Task: estimate the r2SCAN result for an O atom (bonded to 1 In and 2 Ga; to 1 In and 3 Ga without the defect; 2.16 Å from the defect) at an O vacancy holding two H (charge +2; as one H on metal and a hydroxyl; the missing O was bonded to 2 Ga and 1 Zn; nearest metals Ga at 2.0 Å, Zn at 2.1 Å, Ga at 2.5 Å, Ga at 3.1 Å and In at 3.4 Å) in amorphous InGaZnO4 (remark: not checked against measurements; a learned potential made the glass; without the cell's charged background, about 0.2 eV higher per unit of positive charge; with the core hole its sign may differ).
Answer: initial-state ΔBE(O 1s) vs. the O mean in the defect-free film 0.22 eV and initial-state O 1s core-level binding energy shift relative to the same atom in the defect-free structure 0.47 eV